Simulation summary

Ru3CoRh2Al6 (space group Cmmm) / DFT-r2SCAN / cell parameter a: 4.184 Å / unit cell dimension b: 12.55 Å / c lattice constant: 5.921 Å
Mg₁₄AgIn (space group P4/mmm, #123), neutral v_Mg (site 2 of 5), 32-atom cell / DFT-PBEsol / density of electronic states g(E) within roughly 0.4 eV on either side of the Fermi level: 0.440 states/eV per atom
Sr₂AuN (space group R3m, #160) / DFT (LDA) / effective mass of electrons: 0.16 mₑ
(11-20) Pt₂PdGe₄ surface (space group R-3m, #166), 6.0 Å film / r²SCAN+SOC (remark: doubtful: it includes the strain energy of another functional's geometry) / surface formation energy: 0.97 J/m^2
La₃Pt₂Ge₄ (space group C2/m, #12) / DFT-r2SCAN / heat of formation: -1.13 eV atom⁻¹
Pb4CdTe5 (space group C2/m), Sn substituting for Pb (site 2 of 2), 1 in 12 / rev-vdW-DF2 / computed largest eigenvalue gap in the neighborhood of the Fermi level: 0.246 eV / computed electronic gap between occupied and empty levels: 0.246 eV
NiIn2GeO6 (space group R3) / DFT-PBEsol / largest on-site spin moment: 1.557 Bohr magnetons
(11-20) PbSn₂Se₂Te surface (space group P3m1, #156), 4.3 Å film / HISS+SOC / VBM depth below vacuum: 5.24 eV